DFT results

Task: estimate the r²SCAN+rVV10 result for t-phase Hf$_{0.5}$Zr$_{0.5}$O$_2$ (P42/nmc) with 6.25% Y (cation-site basis) and 1.56% compensating O vacancies (O-site basis) (coherent with the (111) plane of the polar phase at +2% biaxial strain, in its own most stable orientation, one SQS supercell (Hf$_{15}$Zr$_{15}$Y$_2$O$_{63}$)) (remark: the tetragonal cell is distorted, and is tetragonal only on average).
Answer: mean atomic charge of Y from Bader analysis 2.26 e, mean atomic charge of Hf from Bader analysis 2.73 e, mean atomic charge of Zr from Bader analysis 2.69 e and mean atomic charge of O from Bader analysis -1.36 e

Q: What does HSE06 on r²SCAN geometries give for an O atom (bonded to 4 In; 3.66 Å from the defect) at an O vacancy (charge 0; the missing O was bonded to 2 In, 1 Ga and 1 Zn; nearest metals Zn at 1.5 Å, In at 1.9 Å, Ga at 2.5 Å, In at 2.6 Å and Zn at 3.1 Å) in amorphous In-Ga-Zn oxide (In:Ga:Zn = 2:1:2) (remark: such values missed their lab check; a learned potential made the glass)?
A: The NQCC C_Q for ¹⁷O is 1.95 MHz.